formula  symmetry  method  calculated electronic band gap [eV]
NaLiMnTe2  P3m1  hybrid DFT (HSE06)  2.6